First-principles data

Au2Y [I4/mmm] by RPA on RPBE's orbitals, for r2SCAN's lowest face -> RPA surface energy 1.27 J/m²
rock-salt MgSe [Fm-3m] by RPA on RPBE's orbitals, for r2SCAN's lowest face -> RPA surface energy 0.48 J/m²
SrLiP [P6_3/mmc] by RPA on RPBE's orbitals, for r2SCAN's lowest face -> RPA surface energy 0.78 J/m²
Heusler GaHfNi2 by RPA on RPBE's orbitals, for r2SCAN's lowest face -> RPA surface energy 2.00 J/m²
Ni2B [I4/mcm] by RPA on RPBE's orbitals, for r2SCAN's lowest face -> RPA surface energy 2.52 J/m²
AlNi2 [P-3m1] by RPA on RPBE's orbitals, for r2SCAN's lowest face -> RPA surface energy 2.15 J/m²
CuRuSc2 [P4/mmm] by RPA on RPBE's orbitals, for r2SCAN+rVV10's lowest face -> RPA surface energy 1.55 J/m²
Al2AuTi [P4/mmm] by RPA on RPBE's orbitals, for r2SCAN's lowest face -> RPA surface energy 1.75 J/m²
Rh3LuC [Pm-3m] by RPA on RPBE's orbitals, for r2SCAN+rVV10's lowest face -> RPA surface energy 2.19 J/m²
NiB [Cmcm] by RPA on RPBE's orbitals, for r2SCAN's lowest face -> RPA surface energy 1.82 J/m²
AgNi2La2 [Cmmm] by RPA on RPBE's orbitals, for r2SCAN+rVV10's lowest face -> RPA surface energy 1.01 J/m²
Al2Ru [I4/mmm] by RPA on RPBE's orbitals, for r2SCAN's lowest face -> RPA surface energy 1.87 J/m²
HgSc3N [Pm-3m] by RPA on RPBE's orbitals, for r2SCAN+rVV10's lowest face -> RPA surface energy 1.73 J/m²
InHo [Pm-3m] by RPA on RPBE's orbitals, for r2SCAN's lowest face -> RPA surface energy 1.13 J/m²
rock salt YSb [Fm-3m] by RPA on RPBE's orbitals, for r2SCAN+rVV10's lowest face -> RPA surface energy 0.72 J/m²
cubic AlP by RPA on RPBE's orbitals, for r2SCAN+rVV10's lowest face -> RPA surface energy 1.14 J/m²
TiHfC2 [R-3m] by RPA on RPBE's orbitals, for r2SCAN+rVV10's lowest face -> RPA surface energy 2.03 J/m²
ZrCaSb [I4/mmm] by RPA on RPBE's orbitals, for r2SCAN's lowest face -> RPA surface energy 0.58 J/m²
ZrGe [Cmcm] by RPA on RPBE's orbitals, for r2SCAN's lowest face -> RPA surface energy 1.51 J/m²
TlTh3C [Pm-3m] by RPA on RPBE's orbitals, for r2SCAN+rVV10's lowest face -> RPA surface energy 1.21 J/m²
Ruddlesden-Popper ZrSr2O4 [I4/mmm] by RPA on RPBE's orbitals, for r2SCAN+rVV10's lowest face -> RPA surface energy 0.98 J/m²
In2Ru [Fm-3m] by RPA on RPBE's orbitals, for r2SCAN's lowest face -> RPA surface energy 1.12 J/m²
Zn2SrSb2 [P-3m1] by RPA on RPBE's orbitals, for r2SCAN's lowest face -> RPA surface energy 0.38 J/m²
B2 CdAg by RPA on RPBE's orbitals, for r2SCAN's lowest face -> RPA surface energy 1.08 J/m²
Ir2Ni [Immm] by RPA on RPBE's orbitals, for r2SCAN's lowest face -> RPA surface energy 2.57 J/m²
α-Li2O by RPA on RPBE's orbitals, for r2SCAN+rVV10's lowest face -> RPA surface energy 0.63 J/m²
α-MoB2 [P6/mmm] by RPA on RPBE's orbitals, for r2SCAN's lowest face -> RPA surface energy 1.28 J/m²
GaZr2Si [Amm2] by RPA on RPBE's orbitals, for r2SCAN's lowest face -> RPA surface energy 1.95 J/m²
B2 ScIr [Pm-3m] by RPA on RPBE's orbitals, for r2SCAN's lowest face -> RPA surface energy 2.42 J/m²
Be2C [Fm-3m] by RPA on RPBE's orbitals, for r2SCAN's lowest face -> RPA surface energy 1.61 J/m²
LiPdAl2 [Fm-3m] by RPA on RPBE's orbitals, for r2SCAN's lowest face -> RPA surface energy 1.30 J/m²
NbGeSb [P4/nmm] by RPA on RPBE's orbitals, for r2SCAN's lowest face -> RPA surface energy 1.23 J/m²